Computed values

At the PBE+D3(BJ) level, a sheet of HfSSe in Cm (1 layer) shows a calculated band gap of 0.74 eV.

According to r2SCAN, a (110) slab of tetragonal germanium disulphide in I-42d, No. 122 (slab thickness = 7.9 Å) has an electron affinity of 4.63 eV.

At the PBE+D3(BJ) level, Mo2S2SeTe in P3m1, No. 156 shows a calculated widest gap near the Fermi level of 0.439 eV and a calculated gap between filled and empty levels of 0.439 eV.

According to LDA, a (100) slab of In3P2As in I4/mmm, No. 139 (slab thickness = 3.9 Å) (remark: doubtful: it includes the strain energy of another functional's geometry) has a surface energy of 0.64 J/m².

According to r2SCAN+SOC, B on the C site (B_{C}) in HfWCN in P3m1, No. 156 (site fraction 1/9) (remark: doubtful: it includes the strain energy of another functional's geometry) has a substitution energy of 1.11 eV.

According to LDA, Bi3SbS2Te4 in Cm, No. 8 has a volume of 29.2 Å³ per atom.

At the HSE06@PBE level, neutral Cd on the Mg site (Cd_{Mg}) (site 2 of 3) in Mg5CdO6 in C2/m, No. 12 (calculated in a cell of 36 atoms) shows a calculated widest gap near the Fermi level of 4.049 eV and a calculated gap between filled and empty levels of 4.049 eV.

According to MACE-MPA-0 (machine-learned potential), FeCo2Pt in Pmmm has a lowest optical phonon at the zone centre (negative if imaginary) of 103.1 cm⁻¹.